Calculated properties

Formula, Space group, Theory, Bulk modulus [GPa], lab value
GaPt₂Mg₄Ge, P-6m2, r²SCAN, 99, -
Pt₃VLa₂Ge₄, P-4m2, r²SCAN, 127, -
Ni20Sn3B6, Fm-3m, r²SCAN, 230, -
AuTa₄C₂S, P-6m2, r²SCAN, 224, -
AlLa₂SrO, P4/mmm, r2SCAN+rVV10, 63, -
NbTi₃C₂, R-3m, r²SCAN, 159, -
FeF₂, C2/m, r2SCAN+U, 53, "FeF2 (rutile, P42/mnm): bulk modulus = 100 GPa (single crystal, 298 K, isothermal, K' fixed at 4.65, X-ray diffraction compression)"
Y2ScAlC, P4/mmm, r²SCAN, 90, -
Zr₉YO₂₀, P1, r²SCAN, 167, -
Au₂CuF₈, P2₁/c, r²SCAN, 30, -
AgTi₄P₆O₂₄, P-1, r²SCAN, 70, -
Nb₂NdCsO₇, P4/mmm, r²SCAN, 83, -
CaMgO2, Pmmn, r²SCAN, 136, -
Al₇GaN₈, Cm, r²SCAN, 209, -
ScIn2F6, P-1, r²SCAN, 37, -
Ca2NH, Fd-3m, r²SCAN, 59, -
BaS₃O₉, P2₁, r²SCAN, 27, -
Ga₄IrNiY₂, Amm2, r²SCAN, 106, -
Y3AgN, Imma, r²SCAN, 90, -
SrNiSe₂O₈, R-3, r2SCAN+U, 61, -
Ni₂HfSc, Fm-3m, r²SCAN, 141, -
AgCu₂Mg, Pmmn, r²SCAN, 101, -
ReBa₂NaN₄, P2₁/m, r²SCAN, 59, -
Hf₂BBi, P6₃/mmc, r²SCAN, 118, -
Sr3Ag3Ga8, Immm, r²SCAN, 60, -
NiCr₃B₂, Fmm2, r²SCAN, 240, -
IrYSi₂, Cmcm, r²SCAN, 142, -
monoclinic ScOF, P2₁/c, r²SCAN, 156, -
V₁₂La₁₁O₃₆, P1, r2SCAN+U, 176, -
cubic ZrMgF₆, -, r²SCAN, 82, -
barite-type KClO₄, -, r²SCAN, 22, bulk modulus = 19.3 GPa
La₂Si₂O₇, P2₁/c, r²SCAN, 117, -